Computed values

crystal	system	method	remark	result
amorphous In-Ga-O with In:Ga = 3:1	O atom (bonded to 2 In and 2 Ga; 2.71 Å from the defect) at interstitial H (charge -1; as H on metal; nearest metals Ga at 1.6 Å, In at 2.3 Å, In at 3.0 Å, Ga at 3.4 Å and In at 3.5 Å)	HSE06 on r²SCAN geometries	such values missed their lab check; a learned potential made the glass; usually not the lowest form at this charge; includes a lasting rearrangement of the glass; the sign means little, as η is near 1	¹⁷O quadrupolar coupling constant C_Q -2.53 MHz
amorphous In-Zn oxide (In:Zn = 5:1)	O atom (bonded to 4 In; 3.09 Å from the defect) at an O vacancy (charge 0; the missing O was bonded to 1 In and 2 Zn; nearest metals Zn at 1.6 Å, Zn at 1.6 Å, In at 1.8 Å, In at 3.1 Å and In at 3.6 Å)	LAK on r²SCAN geometries	such values missed their lab check; a learned potential made the glass	¹⁷O quadrupolar coupling constant C_Q 3.29 MHz
amorphous In-Ga-O with In:Ga = 1:2	O atom (bonded to 1 In and 2 Ga at 1.90 to 2.18 Å), defect-free, melt-quenched sample 7	HSE06 on r²SCAN geometries	such values missed their lab check; a learned potential made the glass	¹⁷O quadrupolar coupling constant C_Q -3.70 MHz
amorphous In-Ga oxide (In:Ga = 1:1)	O atom (bonded to 1 In and 2 Ga; 3.95 Å from the defect) at interstitial H (charge +1; as a hydroxyl; nearest metals In at 2.5 Å, Ga at 2.5 Å, Ga at 2.7 Å, Ga at 3.1 Å and Ga at 3.1 Å)	LAK on r²SCAN geometries	such values missed their lab check; a learned potential made the glass; includes a lasting rearrangement of the glass	¹⁷O quadrupolar coupling constant C_Q 4.68 MHz
amorphous Ga-Zn-O with Ga:Zn = 1:2	O atom (bonded to 3 Ga; 3.45 Å from the defect) at an O vacancy (charge 0; the missing O was bonded to 1 Ga and 2 Zn; nearest metals Zn at 1.3 Å, Ga at 1.6 Å, Zn at 2.2 Å, Zn at 3.4 Å and Ga at 3.4 Å)	HSE06 on r²SCAN geometries	such values missed their lab check; a learned potential made the glass	¹⁷O quadrupolar coupling constant C_Q 3.95 MHz
amorphous 2:3:1 indium-gallium-zinc oxide	O atom (bonded to 3 In and 1 Zn; 2.87 Å from the defect) at interstitial H (charge -1; as a hydroxyl; nearest metals In at 2.6 Å, In at 2.7 Å, In at 2.7 Å, In at 2.8 Å and In at 2.9 Å)	LAK on r²SCAN geometries	such values missed their lab check; a learned potential made the glass; it may ionize in a larger cell; metals trap two of the electrons, and in HSE06 such forms are almost never as stable as charge +1; includes a lasting rearrangement of the glass	¹⁷O quadrupolar coupling constant C_Q 1.22 MHz
amorphous In-Ga-Zn oxide (In:Ga:Zn = 1:2:1)	O atom (bonded to 2 In, 1 Ga and 1 Zn; 3.73 Å from the defect) at interstitial H (charge -1; as a hydroxyl; nearest metals Ga at 2.3 Å, Ga at 2.3 Å, Zn at 2.8 Å, Zn at 3.0 Å and In at 3.0 Å)	LAK on r²SCAN geometries	such values missed their lab check; a learned potential made the glass; metals trap two of the electrons, and in HSE06 such forms are almost never as stable as charge +1; includes a lasting rearrangement of the glass	¹⁷O quadrupolar coupling constant C_Q -3.23 MHz
amorphous 2:1:3 indium-gallium-zinc oxide	O atom (bonded to 2 In and 1 Zn; 3.80 Å from the defect) at interstitial H (charge +1; as a hydroxyl; nearest metals In at 2.5 Å, Zn at 2.6 Å, In at 2.6 Å, Zn at 2.7 Å and Zn at 2.8 Å)	LAK on r²SCAN geometries	such values missed their lab check; a learned potential made the glass	¹⁷O quadrupolar coupling constant C_Q 5.30 MHz
amorphous Ga-Zn-O with Ga:Zn = 2:1	O atom (bonded to 2 Ga and 1 Zn at 1.83 to 1.98 Å), defect-free, melt-quenched sample 6	r²SCAN	such values missed their lab check; a learned potential made the glass	¹⁷O quadrupolar coupling constant C_Q 6.40 MHz; quadrupolar asymmetry 0.31
amorphous Ga-Zn-O with Ga:Zn = 5:1	O atom (bonded to 1 Ga and 2 Zn; 3.15 Å from the defect) at interstitial H (charge +1; as a hydroxyl; nearest metals Ga at 2.4 Å, Ga at 2.4 Å, Ga at 2.5 Å, Ga at 2.9 Å and Zn at 3.1 Å)	r²SCAN	such values missed their lab check; a learned potential made the glass	¹⁷O quadrupolar coupling constant C_Q 4.90 MHz; quadrupolar asymmetry 0.65
amorphous 1:4:1 indium-gallium-zinc oxide	O atom (bonded to 1 In, 1 Ga and 1 Zn; 3.88 Å from the defect) at an O vacancy holding one H (charge +1; as H on metal; the missing O was bonded to 2 Ga and 1 Zn; nearest metals Ga at 1.9 Å, Ga at 1.9 Å, Zn at 2.3 Å, Zn at 3.6 Å and Zn at 3.7 Å)	LAK on r²SCAN geometries	such values missed their lab check; a learned potential made the glass	¹⁷O quadrupolar coupling constant C_Q 3.76 MHz
amorphous In-Ga-O with In:Ga = 2:1	O atom (bonded to 2 In and 1 Ga; 3.29 Å from the defect) at an O vacancy holding one H (charge -1; as H on metal; the missing O was bonded to 2 In and 1 Ga; nearest metals In at 1.6 Å, Ga at 1.8 Å, In at 2.2 Å, In at 3.5 Å and In at 3.5 Å)	HSE06 on r²SCAN geometries	such values missed their lab check; a learned potential made the glass; it may ionize in a larger cell; metals trap two of the electrons, and in HSE06 such forms are almost never as stable as charge +1	¹⁷O quadrupolar coupling constant C_Q 5.84 MHz
amorphous Ga-Zn-O with Ga:Zn = 1:5	O atom (bonded to 4 Zn at 1.80 to 2.25 Å), defect-free, melt-quenched sample 3	HSE06 on r²SCAN geometries	such values missed their lab check; a learned potential made the glass; the sign means little, as η is near 1	¹⁷O quadrupolar coupling constant C_Q 2.63 MHz
amorphous In-Zn-O with In:Zn = 1:5	O atom (bonded to 4 Zn; 2.96 Å from the defect) at an O vacancy holding one H (charge +1; as H on metal; the missing O was bonded to 2 In and 1 Zn; nearest metals Zn at 2.0 Å, In at 2.1 Å, In at 2.5 Å, Zn at 2.8 Å and Zn at 3.2 Å)	HSE06 on r²SCAN geometries	such values missed their lab check; a learned potential made the glass	¹⁷O quadrupolar coupling constant C_Q -2.55 MHz
amorphous In-Zn oxide (In:Zn = 1:2)	O atom (bonded to 3 Zn; 1.52 Å from the defect) at interstitial H (charge +1; as a hydroxyl; nearest metals Zn at 2.3 Å, Zn at 2.4 Å, Zn at 2.6 Å, Zn at 2.6 Å and Zn at 2.6 Å)	HSE06 on r²SCAN geometries	such values missed their lab check; a learned potential made the glass	¹⁷O quadrupolar coupling constant C_Q 3.09 MHz
amorphous In-Ga-Zn oxide (In:Ga:Zn = 3:1:1)	O atom (bonded to 1 In and 2 Ga; 3.42 Å from the defect) at an O vacancy holding one H (charge +1; as H on metal; the missing O was bonded to 3 In and 1 Zn; nearest metals In at 2.1 Å, In at 2.2 Å, Zn at 2.2 Å, In at 2.4 Å and Ga at 2.9 Å)	HSE06 on r²SCAN geometries	such values missed their lab check; a learned potential made the glass	¹⁷O quadrupolar coupling constant C_Q 5.51 MHz
amorphous In-Ga-O with In:Ga = 1:5	O atom (bonded to 1 In and 2 Ga at 1.80 to 2.18 Å) (the 2nd highest in coupling of 3 such), defect-free, melt-quenched sample 4	HSE06 on r²SCAN geometries	such values missed their lab check; a learned potential made the glass; the sign means little, as η is near 1	¹⁷O quadrupolar coupling constant C_Q 5.45 MHz
amorphous 1:3:6 indium-gallium-zinc oxide	O atom (bonded to 1 In, 1 Ga and 1 Zn; 3.24 Å from the defect) at an O vacancy with one H 2.5 Å away (charge -1; as H on metal; the missing O was bonded to 1 Ga and 2 Zn; the metals nearest to the vacant site are Zn at 1.3 Å, Ga at 1.7 Å, Ga at 2.8 Å, Zn at 2.9 Å and Zn at 3.4 Å)	r²SCAN	such values missed their lab check; a learned potential made the glass; metals trap two of the electrons, and in HSE06 such forms are almost never as stable as charge +1	¹⁷O quadrupolar coupling constant C_Q 4.51 MHz; quadrupolar asymmetry 0.83
amorphous In-Ga-Zn oxide (In:Ga:Zn = 5:1:6)	O atom (bonded to 1 In and 3 Zn; 3.02 Å from the defect) at an O vacancy holding one H (charge -1; as H on metal; the missing O was bonded to 2 In and 2 Zn; nearest metals Zn at 2.0 Å, In at 2.0 Å, Zn at 2.2 Å, In at 2.4 Å and Zn at 3.1 Å)	HSE06 on r²SCAN geometries	such values missed their lab check; a learned potential made the glass; it may ionize in a larger cell; metals trap two of the electrons, and in HSE06 such forms are almost never as stable as charge +1	¹⁷O quadrupolar coupling constant C_Q -1.99 MHz
low-density amorphous InGaZnO<sub>4</sub> (5.24 g/cm³)	O atom (bonded to 1 In, 1 Ga and 2 Zn; 3.93 Å from the defect) at interstitial H (charge +1; as a hydroxyl; nearest metals Zn at 2.5 Å, Zn at 2.6 Å, Ga at 3.3 Å, Zn at 3.4 Å and In at 3.4 Å)	r²SCAN	such values missed their lab check; a learned potential made the glass; includes a lasting rearrangement of the glass; the sign means little, as η is near 1	¹⁷O quadrupolar coupling constant C_Q -3.16 MHz; quadrupolar asymmetry 0.98
amorphous In-Ga-Zn oxide (In:Ga:Zn = 1:1:2)	O atom (bonded to 2 In, 1 Ga and 1 Zn; 2.81 Å from the defect) at an O vacancy holding one H (charge -1; as H on metal; the missing O was bonded to 1 In, 1 Ga and 1 Zn; nearest metals Ga at 1.7 Å, In at 2.2 Å, Zn at 2.4 Å, Zn at 3.1 Å and Zn at 3.2 Å)	LAK on r²SCAN geometries	such values missed their lab check; a learned potential made the glass; it may ionize in a larger cell; metals trap two of the electrons, and in HSE06 such forms are almost never as stable as charge +1	¹⁷O quadrupolar coupling constant C_Q -1.69 MHz
amorphous In-Ga-Zn oxide (In:Ga:Zn = 1:3:2)	O atom (bonded to 2 Ga and 1 Zn; 3.08 Å from the defect) at an O vacancy holding two H (charge +2; as one H on metal and a hydroxyl; the missing O was bonded to 2 Ga and 2 Zn; nearest metals Zn at 1.5 Å, Ga at 1.9 Å, Zn at 2.2 Å, Ga at 2.3 Å and Ga at 3.3 Å)	HSE06 on r²SCAN geometries	such values missed their lab check; a learned potential made the glass	¹⁷O quadrupolar coupling constant C_Q 5.22 MHz
amorphous In-Ga-Zn oxide (In:Ga:Zn = 3:2:1)	O atom (bonded to 2 In, 1 Ga and 1 Zn; 3.30 Å from the defect) at an O vacancy (charge 0; the missing O was bonded to 1 In, 1 Ga and 1 Zn; nearest metals In at 1.8 Å, Ga at 2.5 Å, Zn at 2.6 Å, Zn at 2.7 Å and In at 3.3 Å)	HSE06 on r²SCAN geometries	such values missed their lab check; a learned potential made the glass; it may ionize in a larger cell	¹⁷O quadrupolar coupling constant C_Q -2.71 MHz
amorphous 4:1:1 indium-gallium-zinc oxide	O atom (bonded to 1 In, 1 Ga and 2 Zn; 3.61 Å from the defect) at interstitial H (charge +1; as a hydroxyl; nearest metals Zn at 2.4 Å, Zn at 2.5 Å, In at 2.6 Å, Ga at 2.6 Å and Ga at 2.8 Å)	r²SCAN	such values missed their lab check; a learned potential made the glass	¹⁷O quadrupolar coupling constant C_Q -2.88 MHz; quadrupolar asymmetry 0.87